Computed values

DFT-HSE06 gives the (010) surface of Cs2Se in Fdd2 (19.2 Å film) a calculated lowest direct band-gap energy E<sub>dir</sub> of 2.549 eV.

HISS gives the Rb<sub>2</sub>PdN<sub>2</sub>O<sub>4</sub>Cl<sub>2</sub> (001) surface in Cmce (11.6 Å thin film) a calculated lowest direct band-gap energy E<sub>dir</sub> of 4.638 eV.

GW (G0W0 from r2SCAN) predicts that the Sr<sub>2</sub>OsH<sub>6</sub> (110) surface in Fm-3m (8.0 Å thin film) has a calculated lowest direct band-gap energy E<sub>dir</sub> of 3.093 eV.

DFT-r2SCAN gives a (100) film of Na2Tl3Br5 (about 13 Å thick (on the ordered crystal's own axes), with In for the outermost Tl) a calculated lowest direct band-gap energy E<sub>dir</sub> of 3.023 eV.

HSE12 gives the MgCdSSe (010) surface in Pm (6.2 Å thin film) a calculated lowest direct band-gap energy E<sub>dir</sub> of 3.503 eV.

DFT-r2SCAN gives the BiAsSe (110) surface in Pnma (3.5 Å thin film) a calculated lowest direct band-gap energy E<sub>dir</sub> of 0.576 eV.

DFT-HSE06 predicts that the Ga<sub>4</sub>NP<sub>2</sub>As (010) surface in Cm (3.7 Å thin film) has a calculated lowest direct band-gap energy E<sub>dir</sub> of 3.119 eV.

HSE06+D3 predicts that a sheet of ZrSn2S4Se2 in C2/m (1 layer) has a calculated lowest direct band-gap energy E<sub>dir</sub> of 1.950 eV.

WC gives a (010) film of KLi2Sb (about 14 Å thick (on the ordered crystal's own axes), with In for the outermost Li) a calculated lowest direct band-gap energy E<sub>dir</sub> of 1.142 eV.

optB88-vdW gives the anticotunnite Li<sub>2</sub>O (010) surface (9.3 Å thin film) a calculated lowest direct band-gap energy E<sub>dir</sub> of 2.359 eV.

DFT-HSE06 gives ScInN2 in Pmc21 a calculated lowest direct band-gap energy E<sub>dir</sub> of 3.297 eV.

sX-LDA predicts that a (010) slab of monoclinic Pb4 S1 Se1 Te2 in #8 (film 8.8 angstroms in thickness) has a calculated lowest direct band-gap energy E<sub>dir</sub> of 1.218 eV.